- monoclinic HfO2 [P21/c], Y on Hf's site next to interstitial H, charge +1, spin 1/2, about C1 symmetry, nucleus: O with 3 Hf at 2.04 to 2.16 Å, 2.71 Å from the atom with the most spin: HSE06 isotropic ¹⁷O HFCC -12.6 MHz, ¹⁷O dipolar hyperfine coupling T (A∥ = a_iso + 2T) -12.6 MHz, ¹⁷O quadrupole coupling constant -1.41 MHz, EFG asymmetry (Vxx − Vyy)/Vzz 0.69, site spin magnetisation (Voronoi-cell integration) 0.073 electrons, l = 0 projected spin population in the atom's PAW sphere 0.002 electrons
- adsorbate-free Ag(111) surface, ordered monolayer of the phosphonic acid C12H27O3P (R-PO(OH)2 → RPO3* + H2, R = dodecyl), coverage 4.63 molecules nm⁻², 1 per surface cell: r2SCAN+rVV10 on rev-vdW-DF2 geometries (remark: not checked against measurements) monolayer formation energy per molecule from the uncoated substrate and the vapor (negative values favorable) -0.89 eV, work function Φ of the uncoated substrate 4.53 eV
- TaTiN2 [I41/amd, No. 141], indium diffusion via vacancies, ordered alloy, substitutional on the N site, paired with a N vacancy: optB86b-vdW on r2SCAN geometries (remark: not checked against measurements) solute–vacancy binding enthalpy at 0 K (positive when the pair is bound) 0.88 eV
- wurtzite GaN [P63mc], Co on Ga's site, charge +1, spin 5/2, about C3v symmetry, nucleus: Co with 4 N at 1.90 to 1.91 Å, part of the defect and with the most spin: r2SCAN on HSE06 geometries (remark: not checked against measurements) quadrupolar coupling constant CQ of ⁵⁹Co 3.84 MHz
- centrosymmetric orthorhombic (Pbcn) HfO2 with La dopants on 6.25% and Ta dopants on 6.25% of the metal sites, -2% biaxial strain relative to the polar phase's (001) plane, lowest-energy orientation for this phase, one Hf28La2Ta2O64 SQS cell: r2SCAN+rVV10 (remark: not checked against measurements) energy referenced to the polar Pca21 film 11.6 meV per formula unit
- monoclinic (P21/c) HfO2 with Ba on 6.25% of the cation sites and Nb on 12.5% of the cation sites, stress-free, one quasi-random Hf26Nb4Ba2O64 cell: HSE06 on r2SCAN+rVV10 geometries (remark: not checked against measurements) offset of the highest occupied level from that of the polar Pca2_1 phase, aligned at the anions -0.22 eV, conduction band edge relative to that of the polar Pca21 phase, with levels aligned at the anions 0.02 eV
- otherwise clean mixed-dimer InP(001)-(2×4) surface, reaction H2(g) + Cl* → H* + HCl(g) (exchange with a surface group; the molecule's H atom bonds to the surface group's Cl atom, and the rest of the molecule stays on the surface) at a surface In atom, neighbouring P atom carrying H, lateral cell area 2.77 nm²: ωB97M-V//r2SCAN+rVV10 (remark: not checked against measurements) barrier height referenced to the adsorbed state 1.60 eV, TS energy vs. separated reactants 1.51 eV, reverse barrier from the adsorbed products 0.56 eV, overall reaction barrier, maximum energy rise from any state to a subsequent state, including product desorption 1.60 eV
- monoclinic ZrO2 [P21/c, No. 14], interstitial tantalum (Ta_i), in the lowest-energy configuration along its migration path: r2SCAN (remark: a rival form or path lies close; the supercell may bias an open shell's anisotropy; not checked against measurements) minimum eigenvalue of the elastic dipole tensor P(q = +2), electron chemical potential at the VBM (positive for a defect that expands the host) 11.0 eV, intermediate principal value of the force dipole tensor (elastic dipole, positive for dilation of the crystal) in the +2 charge state, EF at the valence band top 21.4 eV, elastic dipole tensor, max. principal value (q = +2, EF at VBM, > 0 for expansion) 24.1 eV
- monoclinic Ga2O3, defect pair of a substitutional sulfur impurity at the oxygen site and a missing oxygen atom (S_O–v_O), 3-fold Ga-coordinated O site (mean distance 1.91 Å) and 4-fold Ga-coordinated O site (mean distance 2.01 Å), total magnetic moment 1 μB for q = +3 and 0 μB for q = +2: r2SCAN (remark: one charge is never the lowest (negative U); the same atoms are lower as another defect; the pair isn't bound at some charges; one charge would lose its carrier to a band; the host also self-traps holes; from an extrapolated curve; such barriers missed their lab check, and real ones can be far lower) nonradiative hole capture barrier in the Marcus approximation, charge state +2 before capture 0.41 eV
- amorphous multicomponent oxide with In, Ga and Zn cations in a mole ratio of 1:4:1, In atom (neighbours O at 2.04, 2.10, 2.11, 2.12 and 2.22 Å; nearest metal Ga at 3.09 Å), sample 3, generated by quenching, no defect introduced: r2SCAN (remark: not checked against measurements; a learned potential made the glass) initial-state In 1s binding energy relative to the average for indium in the defect-free film -0.01 eV
- α-Ga2O3 (R-3c) with Ge at 3.12% of the Ga positions and a dopant density of 1.3 × 10²¹ /cm³, periodic charge-neutral doping, pristine r2SCAN lattice constants, SOC not included: LAK on r2SCAN geometries (remark: not checked against measurements) Fermi energy measured from the bottom of the conduction band in the dopant-free host with as many added electrons and a uniform neutralizing background 1.261 eV
- diamond cubic Si [Fd-3m], Au on Si's site next to Ge on Si's site, charge +1, spin 1, about Cs symmetry, nucleus: Si with 3 Si at 2.34 to 2.36 Å and 1 Au at 2.43 Å, 2.43 Å from the atom with the most spin: HSE06 (remark: the ground state is unsure; the isotropic part lacks core polarization) isotropic hyperfine constant a(²⁹Si) -43.7 MHz, b(²⁹Si) (A∥ = a + 2b) -16.7 MHz
- buckled-dimer Si0.5Ge0.5(100)p(2×2) surface without adsorbates, N atom (in FN; bonded to F, and to Si and Ge of the surface) of reacted NF3 (split into FN (on Ge and Si), F (on Si) and F (on Ge)), adsorbate coverage of 0.82 per nm²: HSE06 ΔSCF on r2SCAN+rVV10 geometries (remark: one random arrangement of the alloy; other products may be lower; less sure, as electrons probably drifted into a level that the hole pulls down) N 1s core ionization energy (relative to the vacuum level of the surface with no adsorbate, calibrated using one experimental peak) 403.93 eV
- reaction dmap* → CH3N(CH3)CH2C(CH3)O* + H* on Al/Ni-terminated NiAl(110) precovered with 2.4 dmap per nm², 1.64 nm² cell, dmap: 1-dimethylamino-2-propoxide: harmonic transition-state theory on RPBE//rev-vdW-DF2 (remark: the layer rearranges into a lower form than its reference; the layer has a lower arrangement that the search missed; the layer rearranges into a higher form than its reference, and a lower one may exist) log10 of the reverse rate constant in s⁻¹ at 300 °C, per site at unit coverages -3.8
- amorphous SiO2 between TiN(001) electrodes with 1.7 more O per nm², O atom (bonded to 2 Si at 1.68 to 1.71 Å and 1 Ti at 2.54 Å; 2.3 Å from the defect's centre; 2.3 Å into the amorphous SiO2 from the electrode's outer plane) at an O vacancy (2.0 Å into the amorphous SiO2 from the electrode's outer plane) in a stack: PBEsol ΔSCF on r2SCAN geometries (remark: atoms' shifts narrowly missed their lab check; one small model of the interface; the oxide's binding energies are probably too high) O 1s core-electron binding energy (CEBE) from the Fermi level, with one-line calibration to experiment 532.42 eV
- amorphous In-Ga-Zn oxide (In:Ga:Zn = 1:3:2), Ga atom (bonded to 4 O at 1.80 to 1.86 Å) (the higher in coupling of 2 such), defect-free, quenched sample 6: r2SCAN with semicore states (remark: such values missed their lab check; a learned potential made the glass) ⁷¹Ga C_Q 8.1 MHz